{"compound": "(010) MgCdSe₂ surface", "space_group": "No. 8", "system": "4.3 Å thick film", "method": "LDA", "remark": "doubtful: it includes the strain energy of another functional's geometry", "surface formation energy [J/m^2]": 0.48}
{"compound": "KAlSiO₄", "space_group": "No. 82", "system": "Ge dopant on an Al site, sublattice concentration 1/4", "method": "HSE06", "length of lattice vector a [Å]": 5.356, "unit-cell parameter c [Å]": 7.712, "average bond length at the dopant site (4 nearest neighbors) [Å]": 1.904, "atomic volume change ΔΩ/Ω0 [%]": 1.843}
{"compound": "MnHfAs₂O₈", "space_group": "No. 119", "system": "F dopant on an O site (2-fold site), sublattice concentration 1/24", "method": "DD-RSH-CAM", "remark": "not the ground state", "calculated largest eigenvalue gap in the neighborhood of the Fermi level [eV]": 3.177, "calculated electronic gap between occupied and empty levels [eV]": 3.177, "net spin magnetisation per cell [μB]": 16, "maximum atom-resolved spin moment [μB]": 4.587}
{"compound": "A15 Ta3Si", "space_group": "Pm-3n", "method": "PET-OMat-S (machine-learned potential)", "isotropic shear modulus μ (Hill approximation) [GPa]": 80.14, "modulus of elasticity (Hill average) [GPa]": 211.4, "C11 [GPa]": 312.0, "C12 [GPa]": 136.4, "C44 [GPa]": 75.39, "νH": 0.319}
{"compound": "Ti4NbAl5", "space_group": "Cm", "system": "neutral Al vacancy (next to 5 Al and 7 Ti), 30-atom cell, from the pure elements", "method": "HSE06", "remark": "doubtful: it includes the strain energy of another functional's geometry", "E_form [eV]": 2.83}
{"compound": "Ba6SSe5", "space_group": "C2/m", "system": "P substituting for Se (site 2 of 3), 1 in 15", "method": "r²SCAN", "length of lattice vector a [Å]": 8.062, "b lattice parameter [Å]": 14.05, "unit-cell parameter c [Å]": 8.117, "average bond length at the dopant site (6 nearest neighbors) [Å]": 3.318, "atomic volume change ΔΩ/Ω0 [%]": -0.018}
{"compound": "HfZr7Fe2Ni2As4", "space_group": "Cm", "method": "r²SCAN", "formation energy [eV per atom]": -0.79}
{"compound": "Sr₄Cu₄SOSe₂F₄", "space_group": "No. 107", "method": "HSE06", "electron band mass [m₀]": 0.36}
{"compound": "NbCoC₂", "space_group": "No. 123", "method": "r²SCAN", "bulk elastic modulus [GPa]": 290}
{"compound": "Ti3NbN4", "space_group": "Pm-3m", "system": "Zr substituting for Ti, 1 in 12", "method": "PBEsol", "energy of substitution [eV]": 0.28}
{"compound": "AlS", "space_group": "No. 225", "method": "PET-OMat-S (machine-learned potential)", "isotropic aggregate VP [km s⁻¹]": 6.399, "transverse acoustic velocity vT in polycrystalline form [km s⁻¹]": 2.579, "θD^el [K]": 333.9}
{"compound": "Fe₃Al₂Si₃", "space_group": "No. 2", "system": "Sn dopant on a Si site (6-fold site), sublattice concentration 1/12", "method": "PBEsol", "energy of substitution [eV]": 1.58}